| Crystal | Case | Functional | Remark | Core-level C 1s binding energy (from the vacuum level of the adsorbate-free surface, calibrated to one measured line) [eV] |
|---|---|---|---|---|
| OH-terminated amorphous SiO2 (4.1 OH nm⁻²) | C atom (in a molecule with no bond to the surface; bonded to O and W; one of 6 alike) of intact adsorbed W(CO)6, θ = 0.69 nm⁻² | HSE06 ΔSCF on r2SCAN+rVV10 geometries | its lab check passed, but had no case like this; one small patch, and a learned potential made the glass; the surface is metastable, as it has a lower form | 293.13 |